DFT results

| Compound | Theory | Remark | Thermodynamic energy threshold E_thr at 0 K [eV] |
|---|---|---|---|
| polar dissociation of an isolated Sn(SiH3)4 molecule to Sn(SiH3)3⁺ and SiH3⁻ by electron impact | B2GP-PLYP-D3(BJ)//ωB97X-D3(BJ) | not checked against measurements | 8.24 |
| the gas-phase dissociative ionization e⁻ + Mo(CO)5(OH2) → Mo(CO)5 + H2O⁺ + 2 e⁻ | B2GP-PLYP-D3(BJ)//ωB97X-D3(BJ) | not checked against measurements | 13.31 |
| gas-phase dissociative electron attachment e⁻ + TiCl3(NEtMe) → TiCl3⁻ + NEtMe | ωB97M-V//ωB97X-D3(BJ) | not checked against measurements | 0.72 |
| gas-phase negative ion formation via e⁻ + IrH(CO)3 → Ir(CO)3 + H⁻ | ωB97M-V//ωB97X-D3(BJ) | not checked against measurements | 2.65 |